Ga7AlAs8 (F-43m), Co_Al defect, an ordered alloy by DFT (r2SCAN) → distance from the Co atom to its nearest neighbour, As (charge 0) 2.34 Å, displacement of the Co atom from the lattice site (charge 0) 0.03 Å, distance from the Co atom to its nearest neighbour, As (charge -1) 2.36 Å, displacement of the Co atom from the lattice site (charge -1) 0.03 Å